At the MACE-MPA-0 (machine-learned potential) level, a two-dimensional (2D) nanosheet of Hf3SSe5 (remark: doubtful: the cell and its end members may not have kept one structure) shows a ΔE_mix vs. isostructural 2D HfS2 and 2D HfSe2 of -1.894 meV/atom. At the DFT (PBE) level, BaSr2Sn3O9 (P-3m1) shows a volume of 14.1 Å³/atom. According to DFT (r2SCAN), AlCu3In2O6(010) (C2/m) (4.7 Å film) has an electron affinity (EA) of 3.73 eV. According to vdW-DF-cx, rhombohedral cadmium metastannate(0001) (15.0 Å film) has an electron affinity (EA) of 4.87 eV. According to DFT-LDA, Sb substituting for Sn (site 1 of 3) in Sn3Si5 (R3m) (under +1.6% of biaxial strain in the (0001) plane, 8.33% Sb) has a lattice constant a of 4.182 Å, a cell parameter along the c axis of 39.83 Å, an avg. dopant–NN distance (4 neighbors) of 2.677 Å and a relative variation of the volume per atom of -0.449 %. According to PBE+D3(BJ), Sb substituting for Te in BiTeCl (P63mc) (under +4.5% of biaxial strain in the (0001) plane (on the ordered crystal's own axes), 25% Sb) has a lattice constant a of 4.435 Å, a cell parameter along the c axis of 11.51 Å, an avg. dopant–NN distance (3 neighbors) of 2.972 Å and a relative variation of the volume per atom of -1.103 %. According to DFT (PBE), AlGaInO6Sc (R3) (remark: doubtful) has a hole effective mass mh* harmonically averaged over directions of 1.991 m₀. At the DFT (PBEsol) level, GaIn2O6Sc (R3) shows a hole effective mass mh* harmonically averaged over directions of 1.978 m₀ and an enthalpy of mixing ΔH_mix from the R-3 end members ScInO3 and GaInO3 of 14.44 meV/atom. At the DFT (r2SCAN) level, Cu2NbTi(110) (P4mm) (4.4 Å film) shows a surface energy of 1.98 J/m^2. According to DFT (PBEsol), a Ga_{In} center in cubic cesium silver indium chloride (1 in 4) has a lattice constant a of 10.33 Å, an avg. dopant–NN distance (6 neighbors) of 2.397 Å and a relative variation of the volume per atom of -1.490 %. At the PBE0@PBE level, a V_{O}⁰ center (6-fold site) in A-lanthanum oxide (30-atom cell) shows a theoretical largest Eg near the Fermi energy of 4.071 eV and a theoretical energy gap between occupied and unoccupied states of 1.883 eV. Measurements on undoped La2O3 (P-3m1) find a band gap of 6.0 eV. According to PW91, WC-type tungsten mononitride(11-20) (5.7 Å film) has a vacuum work function of 4.23 eV. Experiment gives WN (phase not stated) a work function of 5 eV. According to DFT (PBE), a Pb_{Li} center in LiGaS2 (lithium thiogallate) (R3m) (1 in 7) (remark: doubtful) has a substitution energy of 2.40 eV. According to DFT (PBEsol), the (001) surface of MgAl (Fd-3m) (6.4 Å film) has an average nearest-neighbor distance ⟨dNN⟩ of 2.873 Å, a film thickness (nucleus to nucleus) of 4.425 Å and a shortest interatomic distance of 2.785 Å. At the r2SCAN+rVV10 level, an As_{Sn} center in ordered Sn0.1Si0.9 (R3m) (1 in 4) shows a substitution energy of -0.24 eV. At the rSCAN level, tetrataenite (FeNi) shows a magnetic moment per atom of 1.72 μ_B/atom. Experiment gives Fe0.5Ni0.5 (alloy, Fm-3m) a saturation moment per atom of 1.56 μB (single crystal, 300 K, disordered, volume magnetization).